{"formula": "Ba3SrAsSbBr2", "sg": "Pm", "xc": "DFT-r2SCAN", "remark": "doubtful", "mean electronic relative permittivity": 5.539, "long-wavelength refractive index (mean over directions)": 2.353}
{"formula": "Ag2AlGaS4 (silver aluminum gallium sulfide)", "sg": "I-4", "xc": "r²SCAN+D4", "mean electronic relative permittivity": 5.715, "long-wavelength refractive index (mean over directions)": 2.391, "birefringence (extraordinary less ordinary index)": -0.068}